| Crystal | Symmetry | Case | Method | Remark | Result |
|---|---|---|---|---|---|
| Ba₂TaAs₃(100) slab | Cmcm, No. 63 | 12.8-Å-thick slab | SG4 | - | computed bandgap 0.00 eV |
| LaIrIn₄(001) slab | Pmma, No. 51 | 22.3-Å-thick slab | r2SCAN+SOC | doubtful: it includes the strain energy of another functional's geometry | surface formation energy 0.88 J/m2 |
| Sn₂GeCl₈ | P2₁/c, No. 14 | - | hybrid DFT (HSE06) | doubtful: it includes the strain energy of another functional's geometry | mixing energy relative to Sn₃Cl₈ and Ge₃Cl₈ in the P21/c structure 21.93 meV/atom |
| Fe₂Co₃Pt | P4/mmm, No. 123 | - | PBEsol+DMFT | - | largest lasting magnetic moment of any d shell in the paramagnetic regime 2.441 μB; largest instantaneous d-shell moment m_inst 2.703 μB |